compound & space group & functional & result \\
\hline
Sc4MgAgAl2 & R-3m & r²SCAN & states at the Fermi level per eV per atom of its element (Sc 3d) 1.17; states at the Fermi level per eV per atom of its element (Ag 4d) 0.14; states at the Fermi level per eV per atom of its element (Al 3p) 0.097 \\
HfIrAl & P-62m & r²SCAN & states at the Fermi level per eV per atom of its element (Hf 5d) 0.46; states at the Fermi level per eV per atom of its element (Ir 5d) 0.37; states at the Fermi level per eV per atom of its element (Al 3p) 0.35 \\
VWAsP & Pmn21 & r²SCAN & states at the Fermi level per eV per atom of its element (V 3d) 0.89; states at the Fermi level per eV per atom of its element (W 5d) 0.57; states at the Fermi level per eV per atom of its element (As 4s) 0.008; states at the Fermi level per eV per atom of its element (As 4p) 0.082; states at the Fermi level per eV per atom of its element (P 3p) 0.085 \\
Y2TiPt3Ga4 & P-4m2 & r²SCAN & states at the Fermi level per eV per atom of its element (Y 4d) 0.59; states at the Fermi level per eV per atom of its element (Ti 3d) 1.44; states at the Fermi level per eV per atom of its element (Pt 5d) 0.34; states at the Fermi level per eV per atom of its element (Ga 4s) 0.058; states at the Fermi level per eV per atom of its element (Ga 4p) 0.48 \\
Al12Y17 & I-43m & r²SCAN & states at the Fermi level per eV per atom of its element (Y 4d) 0.63; states at the Fermi level per eV per atom of its element (Al 3p) 0.23 \\
BaPd2InAl & P4/nmm & r²SCAN & states at the Fermi level per eV per atom of its element (Ba 5d) 0.55; states at the Fermi level per eV per atom of its element (Pd 4d) 0.21; states at the Fermi level per eV per atom of its element (In 5s) 0.063; states at the Fermi level per eV per atom of its element (In 5p) 0.83; states at the Fermi level per eV per atom of its element (Al 3p) 0.49 \\
BaAu4Zn2 & I4/mmm & r²SCAN & states at the Fermi level per eV per atom of its element (Ba 5d) 0.50; states at the Fermi level per eV per atom of its element (Au 5d) 0.044; states at the Fermi level per eV per atom of its element (Zn 3d) 0.004 \\
Cu4ZrSc5 & P4/mmm & r²SCAN & states at the Fermi level per eV per atom of its element (Sc 3d) 0.76; states at the Fermi level per eV per atom of its element (Zr 4d) 1.25; states at the Fermi level per eV per atom of its element (Cu 3d) 0.090 \\
Bi3Au11 & Immm & r²SCAN & states at the Fermi level per eV per atom of its element (Au 5d) 0.072; states at the Fermi level per eV per atom of its element (Bi 6s) 0.012; states at the Fermi level per eV per atom of its element (Bi 6p) 0.46 \\
Sr3Mg3Ag8 & Immm & r²SCAN & states at the Fermi level per eV per atom of its element (Sr 4d) 0.53; states at the Fermi level per eV per atom of its element (Ag 4d) 0.027 \\
RuNiMgP2 & I-4m2 & r²SCAN & states at the Fermi level per eV per atom of its element (Ni 3d) 0.65; states at the Fermi level per eV per atom of its element (Ru 4d) 0.76; states at the Fermi level per eV per atom of its element (P 3p) 0.23 \\
Ir3HfLu2 & P4/mmm & r²SCAN & states at the Fermi level per eV per atom of its element (Lu 5d) 0.17; states at the Fermi level per eV per atom of its element (Lu 4f) 0.002; states at the Fermi level per eV per atom of its element (Hf 5d) 0.33; states at the Fermi level per eV per atom of its element (Ir 5d) 0.37 \\
VNa8P4 & Fd-3m & r²SCAN & states at the Fermi level per eV per atom of its element (V 3d) 1.28; states at the Fermi level per eV per atom of its element (P 3p) 0.13 \\
Ga2RhTi2 & P4/mbm & r²SCAN & states at the Fermi level per eV per atom of its element (Ti 3d) 1.17; states at the Fermi level per eV per atom of its element (Rh 4d) 0.57; states at the Fermi level per eV per atom of its element (Ga 4s) 0.026; states at the Fermi level per eV per atom of its element (Ga 4p) 0.15 \\
Y6CAs2 & P21/c & r²SCAN & states at the Fermi level per eV per atom of its element (Y 4d) 0.52; states at the Fermi level per eV per atom of its element (C 2p) 0.10; states at the Fermi level per eV per atom of its element (As 4s) 0.006; states at the Fermi level per eV per atom of its element (As 4p) 0.051 \\
Pd2BaAs & I4_1/amd & r2SCAN+rVV10 & states at the Fermi level per eV per atom of its element (Ba 5d) 0.13; states at the Fermi level per eV per atom of its element (Pd 4d) 0.22; states at the Fermi level per eV per atom of its element (As 4s) 0.006; states at the Fermi level per eV per atom of its element (As 4p) 0.43 \\
SnPtCa & P-62m & r²SCAN & states at the Fermi level per eV per atom of its element (Ca 3d) 0.30; states at the Fermi level per eV per atom of its element (Pt 5d) 0.18; states at the Fermi level per eV per atom of its element (Sn 5s) 0.021; states at the Fermi level per eV per atom of its element (Sn 5p) 0.49 \\
GaNi2Co2 & R-3m & r²SCAN & states at the Fermi level per eV per atom of its element (Co 3d) 0.58; states at the Fermi level per eV per atom of its element (Ni 3d) 0.60; states at the Fermi level per eV per atom of its element (Ga 4s) 0.024; states at the Fermi level per eV per atom of its element (Ga 4p) 0.20 \\
Ca5PtAg2 & Pbam & r²SCAN & states at the Fermi level per eV per atom of its element (Ca 3d) 0.42; states at the Fermi level per eV per atom of its element (Pt 5d) 0.059; states at the Fermi level per eV per atom of its element (Ag 4d) 0.021 \\
ZnNi5Se8 & F-43m & r²SCAN & states at the Fermi level per eV per atom of its element (Zn 3d) 0.025; states at the Fermi level per eV per atom of its element (Ni 3d) 0.46; states at the Fermi level per eV per atom of its element (Se 4p) 0.47 \\
Y4TeS2 & R-3m & r2SCAN+rVV10 & states at the Fermi level per eV per atom of its element (Y 4d) 0.48; states at the Fermi level per eV per atom of its element (Te 5s) 0.003; states at the Fermi level per eV per atom of its element (Te 5p) 0.042; states at the Fermi level per eV per atom of its element (S 3p) 0.051 \\
Ga2Ni3Y & P6/mmm & r²SCAN & states at the Fermi level per eV per atom of its element (Y 4d) 0.51; states at the Fermi level per eV per atom of its element (Ni 3d) 0.44; states at the Fermi level per eV per atom of its element (Ga 4s) 0.025; states at the Fermi level per eV per atom of its element (Ga 4p) 0.31 \\
Ga2Ti5N3 & R-3m & r²SCAN & states at the Fermi level per eV per atom of its element (Ga 4s) 0.008; states at the Fermi level per eV per atom of its element (Ga 4p) 0.14; states at the Fermi level per eV per atom of its element (Ti 3d) 0.96; states at the Fermi level per eV per atom of its element (N 2p) 0.12 \\
AlPt2Y6 & Immm & r²SCAN & states at the Fermi level per eV per atom of its element (Y 4d) 0.83; states at the Fermi level per eV per atom of its element (Pt 5d) 0.11; states at the Fermi level per eV per atom of its element (Al 3p) 0.24 \\